First-principles data

Compound & Space group & Case & Method & Remark & Result \\
\hline
InGa$_3$Al$_4$N$_8$ & P3m1, No. 156 & uniaxial strain ε = +1.5% along [0001] & DFT (PBEsol) & - & hole effective mass (harmonic mean over directions) 0.744 mₑ; energy difference ΔE with respect to the unstrained lattice 2.589 meV per atom; uniaxial normal stress (compression negative) 4.997 GPa \\
C24Cl16N2 & P21/c & - & rVV10 & - & average volume per atom 17.3 Å³ per atom \\
PbHfSe3 & Amm2 & - & DFT (LDA) & - & formation enthalpy -0.78 eV/atom \\
Ag4SiGeS6 & P1 & - & DFT (r2SCAN) & - & average volume per atom 21.6 Å³ per atom \\
Ti4Mn3Fe & I4/mmm & +0.8% uniaxial strain along [001] & DFT (PBEsol) & - & calculated bandgap 0.00 eV \\
Ti$_2$W$_5$ & C2/m, No. 12 & - & DFT (r2SCAN) & - & average volume per atom 16.0 Å³ per atom \\
A15 vanadium-gallium & - & ferromagnetic (111) planes stacked antiferromagnetically & DFT (PBEsol) & - & DOS near E$_F$ (about ±0.2 eV) 1.829 states/eV per atom; ΔE with respect to the FM-initialized state 0.00 meV per V atom \\
TiNiZn$_5$ & P4/mmm, No. 123 & +2.4% isotropic strain within the (001) plane & DFT (r2SCAN) & - & DOS near E$_F$ (about ±0.2 eV) 0.366 states/eV per atom; average in-plane stress (tensile positive) 1.884 GPa \\
W$_2$SSe$_3$ & P3m1, No. 156 & - & GFN1-xTB (tight binding) & - & ΔE relative to the Imm2 configuration 7.830 meV per atom \\
kotulskite (PdTe) & P63/mmc & +3.38% shear strain between [0001] and [1-100] & DFT (r2SCAN) & - & DOS near E$_F$ (about ±0.2 eV) 0.499 states/eV per atom; mean carrier speed at the Fermi energy 5.894 10⁵ m/s; energy difference ΔE with respect to the unstrained lattice 1.271 meV per atom; σ$_{shear}$ 0.544 GPa \\
C$_6$H$_4$F$_4$Br$_2$N$_2$ & P-1, No. 2 & - & rVV10 & without LO-TO splitting & maximum zone-center phonon frequency (no LO-TO splitting) 3110 1/cm \\
Pb$_4$GeSe$_3$Te$_2$ & R-3m, No. 166 & - & r²SCAN+rVV10 & - & average volume per atom 29.4 Å³ per atom \\